Simulation summary

| Crystal | Space group | System | Functional | Computed bandgap energy [eV] |
|---|---|---|---|---|
| MgS (magnesium sulphide) | P6₃mc | at 3 GPa | HSE06@PBE | 4.74 |
| Sc2InAlO6 | R3 | - | r2SCAN | 4.54 |
| zirconium tantalum carbide ZrTaC₂ | R3̄m | - | LAK | 0.00 |
| barium calcium vanadium oxide BaCaV₂O₆ | P4/mmm | - | PBE | 0.00 |
| NbSeTe | P3m1 | +2.25% biaxial strain in the (0001) plane | optB86b-vdW | 0.00 |
| barium strontium tin oxide Ba₂SrSn₃O₉ | P4/mmm | +3% biaxial strain in the (001) plane, other dimensions held | HSE06@PBE | 2.01 |
| MgH2 | Imma | started as C2/m | PBE0+D3(BJ) | 4.78 |
| Al2PAs | P3m1 | +3.6% shear strain between [0001] and [1-100] | HSE06 | 2.31 |